F-43m GaAs host with yttrium incorporated at 1.56% of the gallium lattice positions (3.4×10²⁰ cm⁻³), neutral dopants in a periodic supercell, undoped r2SCAN lattice parameters by r²SCAN (remark: not checked against measurements) → calculated strain-only band gap change ΔEg on doping -0.060 eV